- ZnSiN2 [P-6m2]: vdW-DF-cx volume per atom 11.6 Å^3/atom